Simulation summary

* first transition state in the aqueous cleavage of the W-N bond of WO2(OH)-NHWO2OH (a cluster model of the oxidised surface of a nitride of W) by HF2⁻, 3 further explicit waters, etchant at 1 mol/L, a path on which the metal first binds the new group; at this point: W-F forms and H transfer: ωB97M-V/SMD//B3LYP-D4 WBI of the W–N bond to the leaving group 0.44, intrinsic atomic orbital partial charge on the central tungsten atom 2.05 e, IAO charge on the leaving N -0.94 e, WBI(W–F, forming) 0.04